Ca26MgO27 (Fm-3m), temperature: 300, doping: 20
functional: r²SCAN
conductivity mass with 10²⁰ electrons per cm³ at 300 K: 0.59 mₑ
complexity factor with 10²⁰ electrons per cm³ at 300 K: 3.5
peak power factor with electrons at 300 K for 10 fs: 11.9 μW/(cm K²)
peak power factor with electrons at 300 K for 10 fs along the best axis: 11.9 μW/(cm K²)
ratio of the best axis's peak power factor with electrons at 300 K to the worst axis's at that doping: 1.0
conductivity mass with 10²⁰ holes per cm³ at 300 K: 1.43 mₑ